DFT results

formula; symmetry; case; functional; remark; result
CH3OH(a) → CH3(a) + OH(a) at the Si-terminated CoSi2(111) surface; -; -; optB88-vdW//rev-vdW-DF2; not checked against measurements; ΔE_rxn (species adsorbed separately) -1.25 eV
polar orthorhombic (Pca21) HfO2 with Al on 6.25% of the cation sites and compensating vacancies on 1.56% of the O sites; -; polar-phase (111) in-plane lattice, ε_∥ = +2%, this phase in its lowest-energy epitaxial orientation, single quasirandom Hf30Al2O63 supercell; r2SCAN+rVV10; -; "average Bader charge of Al 2.60 e; average Bader charge of Hf 2.73 e; average Bader charge of O -1.38 e"
bare Ru(0001); -; inhibitor layer of C6H6 (bound by C6H6 → C6H6*), 1.57 nm² cell; r2SCAN+rVV10; this method missed its lab check on layers' densities and losses; "ΔE_rxn per added molecule, 0 → 0.6 nm⁻² -2.83 eV; ΔE_rxn per added molecule, 0.6 → 1.3 nm⁻² -2.54 eV; ΔE_rxn per added molecule, 1.3 → 1.9 nm⁻² -2.26 eV; ΔE_rxn per added molecule, 1.9 → 2.5 nm⁻² -1.77 eV"
Ge(110) surface with its remaining dangling bonds terminated by H; -; reaction GeH4(g) → GeH3* + H* (dissociative adsorption) at two bonded surface atoms (bare Ge and bare Ge), periodic surface cell, 1.36 nm²; transition-state theory on r2SCAN+rVV10; this method missed its lab check on barriers; "log10 of the gas-surface reaction rate in s⁻¹ per free site at a reactant gas pressure of 1 Torr and 300 °C -1.5; log10 of the gas-surface reaction rate in s⁻¹ per free site at a reactant gas pressure of 1 Torr and 400 °C -0.8; log10 of the gas-surface reaction rate in s⁻¹ per free site at a reactant gas pressure of 1 Torr and 500 °C -0.3; log10 k_ads→TS (k in s⁻¹) at 300 °C 5.4; log10 k_ads→TS (k in s⁻¹) at 400 °C 6.3; log10 k_ads→TS (k in s⁻¹) at 500 °C 7.1"
F atom loss from gaseous InFBr2 to form InBr2; -; -; CCSD(T)//ωB97X-D3(BJ); not checked against measurements; bond dissociation energy at 0 K 4.52 eV
amorphous mixed oxide of indium, gallium and zinc in the atomic proportions 1:1:2; -; "In atom (neighbours O at 2.05, 2.19, 2.23, 2.24 and 2.37 Å; H at 1.78 Å; nearest metal Zn at 3.14 Å; 1.78 Å from the defect) at interstitial H (charge -1; as H on metal; nearest metals In at 1.8 Å, In at 2.0 Å, In at 2.9 Å, Zn at 3.0 Å and Zn at 3.0 Å)"; r2SCAN meta-GGA; "such values missed their lab check, which had only other elements; a learned potential made the glass; usually not the lowest form at this charge; includes a lasting rearrangement of the glass"; "¹¹⁵In NMR quadrupolar coupling parameter C_Q -342 MHz; η (EFG) 0.47"
Si(001)-(2×1):H surface (termination intact outside the sites involved); -; "band of the Si-Cl stretch of Cl bonded to Si (mixed with the antisymmetric Si-C stretch of C bonded to four Si; skeletal bend at C bonded to four Si; the higher in wavenumber of 2 such; one mode per cell) at the reacting site after the step SiH2Cl2(g) → SiH2Cl* + Cl* (at the two atoms of one dimer (bare Si and bare C)), supercell cross-section 2.4 nm²"; rev-vdW-DF2; the product may have lower forms; wave number (harmonic) 571 cm-1
gas-phase dissociative ionization e⁻ + GeCl3(OMe) → GeCl3 + OCH3⁺ (rearranged) + 2 e⁻; -; -; B2GP-PLYP-D3(BJ)//ωB97X-D3(BJ); not checked against measurements; thermodynamic energy threshold E_thr at 0 K 10.87 eV
gas-phase dissociative electron attachment e⁻ + TiCpF → TiCp⁻ + F; -; -; ωB97M-V//ωB97X-D3(BJ); "not checked against measurements; a ground state's spin is unsure"; thermodynamic energy threshold E_thr at 0 K 6.21 eV
amorphous mixed oxide of indium, gallium and zinc in the atomic proportions 5:1:6; -; O atom (bonded to 1 In and 2 Zn at 1.89 to 2.09 Å), quenched structure 3, no defects; r2SCAN meta-GGA; "such values missed their lab check; a learned potential made the glass"; "¹⁷O C_Q 4.80 MHz; η (EFG) 0.45"
β-ZrF4(100) plus one ZrF4 formula unit; -; "added Zr atom (originally bonded to 6 F) carrying 1 Me2amd (the surface has 1 F fewer; Me2amd = N,N'-dimethylacetamidinate), 1.54 nm^2 surface supercell"; r2SCAN+rVV10; -; "atomic charge of Zr from Bader analysis 2.75 e; Σq_Bader over the ligands -0.42 e; Δz(Zr), outward positive 0.11 Å; shortest bond distance from the Zr atom to the surface 2.13 Å; number of remaining Zr–surface bonds 4"
amorphous In-Ga-O with In:Ga = 2:1; -; "In atom (neighbours O at 2.00, 2.07, 2.12, 2.15, 2.34 and 2.45 Å; nearest metal In at 2.96 Å; 5.21 Å from the defect) at an O vacancy (charge +1; the missing O was bonded to 2 In and 1 Ga; nearest metals Ga at 1.8 Å, In at 2.2 Å, In at 2.6 Å, In at 3.2 Å and In at 3.4 Å)"; LAK on r2SCAN geometries; "not checked against measurements; a learned potential made the glass; it may ionize in a larger cell; the isotropic part lacks core polarization; this form is never the stable one in HSE06"; "Fermi contact term for ¹¹⁵In 99.0 MHz; principal ¹¹⁵In hyperfine coupling constant of least magnitude 96.0 MHz; ¹¹⁵In hyperfine interaction along the principal axis of second-strongest coupling 96.0 MHz; largest-magnitude principal value of the ¹¹⁵In hyperfine tensor 105 MHz"
gas-phase reaction BCl2(NEt2) → BCl2(NHEt) + C2H4; -; -; CCSD(T)//PBE0-D3(BJ); not checked against measurements; reaction enthalpy at 298 K 77.7 kJ/mol
Ir3Ta; Pm-3m, #221; (111) antiphase boundary, 1/2[1-10] translation across the fault plane; r2SCAN meta-GGA; this method missed its lab check; fault energy per unit area 803 mJ/m²
gas-phase reaction ZnHMe → ZnH + Me; -; -; PBE0-D3(BJ); the same calculation in ωB97M-V missed its lab check; "bond dissociation enthalpy (BDE) at 298 K 298.5 kJ/mol; reaction entropy at 298 K and 1 bar 146 J/(mol K)"
aqueous conversion of [Hf(H3SiO4)2(OH)2(H2O)2] (octahedral, singlet, ligand bound by 2 O, protonated at O ×6) to [Hf(H3SiO4)2(OH)2(H2O)3] (pentagonal bipyramidal, singlet, ligand bound by 2 O, protonated at O ×6); -; "balanced by liquid water; ligand, in any protonation state: silicate"; LC-ωPBE-D3(BJ)/SMD//B3LYP-D4 with no outer waters; not checked against measurements; standard Gibbs energy change (ΔG°, 25 °C) 30.8 kJ/mol
amorphous In-Ga-O with In:Ga = 1:1; -; "O atom (bonded to 3 In and 1 Ga; 3.80 Å from the defect) at interstitial H (charge +1; as a hydroxyl; nearest metals Ga at 2.4 Å, Ga at 2.5 Å, In at 2.5 Å, In at 2.6 Å and Ga at 3.1 Å)"; LAK on r2SCAN geometries; "such values missed their lab check; a learned potential made the glass"; ¹⁷O C_Q -1.27 MHz
F⁻ formation from gaseous RhF(OH) by electron-induced ion-pair dissociation, leaving Rh(OH)⁺; -; -; B2GP-PLYP-D3(BJ)//ωB97X-D3(BJ); "not checked against measurements; a ground state's spin is unsure"; thermodynamic energy threshold E_thr at 0 K 9.38 eV
aqueous cleavage of the Si-O bond of Si(CH3)(OH)2-OSiH3 (a cluster model of a low-k organosilicate) by HF with acetic acid; -; 3 more waters included explicitly, 1 mol dm⁻³ etchant with its components already associated, proceeds associatively; ωB97M-V/C-PCM//B3LYP-D4; this method missed its lab check; "free energy of activation ΔG_act (25 °C, max. rise from reactants or any prior minimum) 67.1 kJ/mol; log₁₀(k_TST/s⁻¹) per bond (25 °C, [preassociated etchant] = 1 M) 1.0"
SiO2 film on the Si(001) substrate; -; "Si dangling bond (backed by three Si) with added F (charge 0; at the interface; nearest its centre are F at 0.8 Å, Si at 0.8 Å and Si at 2.7 Å) in a stack"; PBEsol on HSE06 geometries; "atoms' shifts narrowly missed their lab check; one small model of the interface"; "mean defect-induced chemical shift of the silicon 2p binding energy (initial state, 2 atoms at 4.1 Å from the defect centre) 0.04 eV; initial-state contribution to the defect-induced Si 2p binding-energy shift of an atom 4.2 Å from the defect's center 0.01 eV; initial-state contribution to the defect-induced Si 2p binding-energy shift of an atom 4.3 Å from the defect's center 0.00 eV"
gas-phase electron-impact dissociative ionization IrCl2Br2 + e⁻ → Br⁺ + IrCl2Br + 2e⁻; -; -; CCSD(T)//ωB97X-D3(BJ); "not checked against measurements; a ground state's spin is unsure"; thermodynamic energy threshold E_thr at 0 K 13.35 eV
bare TiN(100) surface; -; Si2Cl6 adsorbed, simulation cell cross-section 1.16 nm²; r2SCAN+rVV10; the adsorbed molecule has a nearly broken bond; "minimum interatomic distance between Si of the adsorbed molecule and N of the substrate surface 1.84 Å; minimum interatomic distance between Cl of the adsorbed molecule and Ti of the substrate surface 2.43 Å; minimum interatomic distance between Si of the adsorbed molecule and Ti of the substrate surface 2.70 Å; Δd_max(Cl–Si)/d_0 upon adsorption 22 %; Bader charge of the adsorbate -1.15 e"
ZrO2:Ce (Pca2₁, Ce on 12.5% of cation sites); -; single-domain (001) epitaxial film at 0% in-plane biaxial strain, single Zr28Ce4O64 SQS, 1 ∥ long axis, 3 ∥ polarization defined relative to the fluorite phase; DFT-LDA; not checked against measurements; "elastic stiffness C44 80 GPa; elastic stiffness C55 81 GPa; elastic stiffness C66 113 GPa"
Si27C18O45H54 supercell representing low-k OSG (SiCOH) with 2 terminal methyls per 3 Si; -; reaction Si-CH3 + HCl → Si-Cl + CH4 of one molecule with one Si-CH3 bond, product state for one representative 1.84 Å Si–C bond, attacked Si initially coordinated by 3 O and 1 C, leaving C by 3 H and 1 Si at 107°, 112° and 113° to that bond; r2SCAN+rVV10; the glass is a bond-switching model; "Bader charge on the attacked Si atom 3.20 e; Bader charge of the molecule-derived Cl -0.77 e"